First-principles data

r²SCAN gives Cu3NiCa2Ge4 in P-4m2 a hyperbolic bandwidth of 0.00 eV and a mean imaginary part of the interband dielectric function from 800 to 2500 nm of 31.

r2SCAN shifted to the HSE06 gap predicts that BaGaAsO in P63mc has a refractive index at 589 nm (E ⊥ c) of 3.20 and an index of refraction for c-polarized light (589 nm) of 2.39.

r²SCAN predicts that Ni2PdPtTe6 in R3 has a ρλ product along the least favorable axis of 27.9 ×10⁻¹⁶ Ω m² and a degree of spin polarization of the current of 6 %.

r2SCAN+U gives CePb2RbBr8 in P2/m a ΔEf of -1.6 eV per atom.

HSE06 gives CdBaCs2I6 in Fm-3m a calculated min. direct gap of 3.44 eV, a calculated electronic band gap Eg with SOC included of 3.21 eV and a calculated direct gap Eg,dir with spin-orbit coupling included of 3.21 eV.

r2SCAN+rVV10 predicts that CsBiGeS4 in P21/c has a hole effective mass along b of 1.3 m0, a hole eff. mass (5° from a) of 3.2 m0 and an effective hole mass along a direction tilted 5° from the normal to the a–b plane of 7.0 m0.

r²SCAN gives PaCe2Li3Se6 in C2/m a largest local spin moment inside an integration sphere of 1.23 Bohr magnetons.

r2SCAN+SOC gives InTaP2O8 in C2/m a VB spin splitting of 0.00 meV, a k-linear spin-splitting coefficient of the valence band of 0.00 eV Å, a conduction-electron spin splitting of 0.00 meV and a SOC-induced spin-splitting parameter α (conduction band) of 0.00 eV Å.

r²SCAN predicts that Rh3Y3Si2 in Pnma has an electric field gradient Vzz at Si of 1.65 ×10²¹ V/m² and a η of the EFG at Si of 0.93.

r²SCAN gives K2BiMoO8P in Ibca a V/N of 17 A^3/atom.

r²SCAN predicts that ZnIrRhFe in F-43m has a bare plasma frequency ωpl of 5.33 eV, a Fermi-surface rms average of vF of 6.79 ×10⁵ m/s, a product of electrical resistivity ρ and carrier mean free path λ of 12.8 ×10⁻¹⁶ Ω m² and a degree of spin polarization of the current of 69 %.

r2SCAN+U gives Cu3BiCs2F12 in R-3m a mean atoms-in-molecules (AIM) charge on Cs of 0.95 e, a mean atoms-in-molecules (AIM) charge on Bi of 2.50 e, a mean atoms-in-molecules (AIM) charge on Cu of 1.47 e and a mean atoms-in-molecules (AIM) charge on F of -0.73 e.

r²SCAN gives Ga3NiSc8 in P63mc a number of electrons in occupied 4p states per Ga atom of 2.9 and an occupied Ga 4p band centre relative to EF of -2.13 eV.

r²SCAN predicts that Pd9Mn2Y in P4/mmm has a N(EF) of 0.67 per eV per atom.

r²SCAN gives FeRu3Al4 in I4/mmm a largest local spin moment inside an integration sphere of 2.52 Bohr magnetons.

r²SCAN predicts that Ta2PbCs2O7 in Imm2 has an average electron effective mass of 0.85 m0.